DFT results

Within DFT (r2SCAN), Sc2MoO6 [P321, #150] is found to have an average volume per atom of 11.6 Å3/atom.
Mg2Cd2TeSe3 [P-4m2] was studied in r2SCAN+rVV10, where its average volume per atom equals 28.6 Å3/atom.